DFT results

r2SCAN meta-GGA gives phosphorus substituting for copper at the coincidence interface between Al-terminated θ-CuAl2(001) and N-terminated WC-type TaN(0001) (most stable site, solute coverage 1 atom per 1.08 nm², 3:15 coincidence cell, 15° rotation, TaN strained 0.1% and -3.7%) (remark: an idealized interface, with no sites tried inside the TaN) a smallest P-Cu spacing around the P solute of 2.29 angstrom, a smallest P-Al spacing around the P solute of 2.48 angstrom and an atomic volume of the P solute (Voronoi) of 14.8 Å³.